Computed values

Q: What does r2SCAN+rVV10 give for a heterobilayer of antiparallel GaSe-type AlSe stacked on ZrS2 in the AbC AccA configuration (bottom-up stacking notation, uppercase anions, strained into a commensurate 1×1 cell) (remark: not checked against measurements)?
A: The d_int (distance between the layers' facing atomic planes) is 3.171 Å, the potential step ΔV (upper minus lower vacuum) is 76.9 mV, the rigid-layer shear mode frequency is 17.1 cm-1, the interlayer breathing frequency ωLB in the rigid-layer model is 35.1 cm-1 and the bottom-to-top interlayer electron transfer Δn is -2.42 ×10¹² cm⁻².

Q: What does DFT-LDA give for parallel CdI2-type ZnBr2-on-SnS2 bilayer, AbC AbC stacked (bottom-up stacking notation, uppercase anions, strained into a commensurate 1×1 cell) (remark: not checked against measurements)?
A: The d_int (distance between the layers' facing atomic planes) is 2.997 Å, the potential step ΔV (upper minus lower vacuum) is 167.4 mV, the rigid-layer shear mode frequency is 17.4 cm-1 and the interlayer breathing frequency ωLB in the rigid-layer model is 30.8 cm-1.

Task: estimate the optB86b-vdW result for a parallel bilayer of GaSe-type InS in AbbA BccB stacking (sites lettered from the bottom, anions in capitals) (remark: not checked against measurements).
Answer: d_int (distance between the layers' facing atomic planes) 2.937 Å, potential step ΔV (upper minus lower vacuum) 9.0 mV, rigid-layer shear mode frequency 15.4 cm-1, interlayer breathing frequency ωLB in the rigid-layer model 26.6 cm-1 and atom-averaged electrostatic potential of the upper layer minus that of the lower layer 9.2 mV

Task: estimate the DFT-LDA result for a bilayer of BiTeBr (Te-Bi-Br from the bottom) in AbC AbC stacking (sites lettered from the bottom, anions in capitals) (remark: not checked against measurements).
Answer: d_int (distance between the layers' facing atomic planes) 2.851 Å, potential step ΔV (upper minus lower vacuum) -1374.0 mV, rigid-layer shear mode frequency 15.1 cm-1 and interlayer breathing frequency ωLB in the rigid-layer model 24.5 cm-1

Task: estimate the optB86b-vdW result for a bilayer of ZrSSe (S-Zr-Se from the bottom) on ZrSe2 in AbC AcB stacking (sites lettered from the bottom, anions in capitals, strained to a common lattice) (remark: not checked against measurements; sensitive to the choice of valence shells).
Answer: d_int (distance between the layers' facing atomic planes) 3.034 Å

Task: estimate the DFT-LDA result for a bilayer of GaSe-type GaInS2 (S-In-Ga-S from the bottom) on GaSe-type GaInS2 (S-Ga-In-S from the bottom) in AbbA BaaB stacking (site letters run upward through the stack, cations lowercase and anions uppercase) (remark: not checked against measurements).
Answer: d_int (distance between the layers' facing atomic planes) 2.913 Å, rigid-layer shear mode frequency 14.9 cm-1 and interlayer breathing frequency ωLB in the rigid-layer model 29.6 cm-1

Task: estimate the rev-vdW-DF2 result for a bilayer of GaSe-type Ga2SeTe (Se-Ga-Ga-Te from the bottom) on SnSe2 in AbC AccA stacking (bottom-up stacking notation, uppercase anions, strained into a commensurate 1×1 cell) (remark: not checked against measurements; rough, as the gap is nearly or fully closed; sensitive to the choice of valence shells).
Answer: d_int (distance between the layers' facing atomic planes) 3.084 Å

Q: What does r2SCAN+rVV10 give for a bilayer of GaSe-type Ga2SeTe (Te-Ga-Ga-Se from the bottom) on ZrSe2 in AbC AccA stacking (bottom-up stacking notation, uppercase anions, strained into a commensurate 1×1 cell) (remark: not checked against measurements; rough, as the gap is nearly or fully closed)?
A: The d_int (distance between the layers' facing atomic planes) is 3.309 Å, the potential step ΔV (upper minus lower vacuum) is -212.1 mV, the rigid-layer shear mode frequency is 14.5 cm-1, the interlayer breathing frequency ωLB in the rigid-layer model is 27.6 cm-1 and the bottom-to-top interlayer electron transfer Δn is -3.44 ×10¹² cm⁻².

Task: estimate the r2SCAN+rVV10 result for a bilayer of GaSe-type Ga2SSe (S-Ga-Ga-Se from the bottom) on GaSe in AbbA BccB stacking (sites lettered from the bottom, anions in capitals, strained to a common lattice) (remark: not checked against measurements).
Answer: d_int (distance between the layers' facing atomic planes) 3.225 Å, potential step ΔV (upper minus lower vacuum) 195.9 mV, rigid-layer shear mode frequency 14.3 cm-1, interlayer breathing frequency ωLB in the rigid-layer model 25.7 cm-1 and bottom-to-top interlayer electron transfer Δn 0.91 ×10¹² cm⁻²

Task: estimate the optB86b-vdW result for a bilayer of GaSe-type GaInSe2 (Se-Ga-In-Se from the bottom) in AbbA BccB stacking (site letters run upward through the stack, cations lowercase and anions uppercase) (remark: not checked against measurements; sensitive to the choice of valence shells).
Answer: d_int (distance between the layers' facing atomic planes) 3.100 Å

Q: What does r2SCAN+rVV10 give for a bilayer of GaSe-type GaInTe2 (Te-Ga-In-Te from the bottom) in AbbA BaaB stacking (site letters run upward through the stack, cations lowercase and anions uppercase)?
A: The d_int (distance between the layers' facing atomic planes) is 3.495 Å, the rigid-layer shear mode frequency is 11.2 cm-1 and the interlayer breathing frequency ωLB in the rigid-layer model is 20.6 cm-1.

Q: What does rev-vdW-DF2 give for an AbC AcB-stacked antiparallel heterobilayer of CdCl2 on ZrSe2 (bottom-up stacking notation, uppercase anions, strained into a commensurate 1×1 cell) (remark: not checked against measurements; sensitive to the choice of valence shells)?
A: The d_int (distance between the layers' facing atomic planes) is 3.038 Å.